Computed values

1. Heusler Co2FeSn (Fm-3m, cubic): DFT (r2SCAN) density of states at the Fermi energy including spin-orbit interaction 0.15 per eV per atom
2. orthorhombic zirconium(IV) oxide (ZrO2) (Pnma, orthorhombic): DFT (r2SCAN) effective hole mass along the crystallographic c axis 2.0 m0, m*_h,b 2.0 m0, m_h* (∥ a) 14 m0
3. cubic Rb2KAlCl6 (Fm-3m, cubic): r2SCAN+rVV10 volume 28 Å3/atom
4. WTe3O12 (P-1): DFT (r2SCAN) formation enthalpy -1.3 eV/atom